DFT results

## FeThAsN in P4/nmm, transition: Néel
PBE linear response results
Curie-Weiss temperature by linear response: -1216 K
magnon bandwidth by linear response: 285 meV

## Ba3(BO3)2 in C2/c
GGA-PBEsol results
formation energy: -2.9 eV/atom

## FeMnCsS₃ in C222₁
GGA-PBE results
calculated least direct gap: 0.21 eV

## Cr2V7O10 in P-1
r2SCAN+U results
largest atomic moment: 2.40 μB
magnetisation: 0.00 T
lead of parallel spins over the best other order: -239.7 meV per magnetic atom

## TlBr3 in I4132
r²SCAN results
formation energy: -0.6 eV/atom
observed: TlBr3 (phase not stated): formation enthalpy -250 kJ/mol (298.15 K)

## TlSm in I4₁/amd
GGA-PBE results
density: 10.10 g/cm³
energy above competing phases: 74 meV/atom
states at Fermi level: 1.12 per eV per atom

## BiSrCs in P4/nmm
r²SCAN results
volume: 51 Å³/atom

## CsAu2Sb in Fd-3m
r²SCAN results
net magnetic moment: 0.0 μB/atom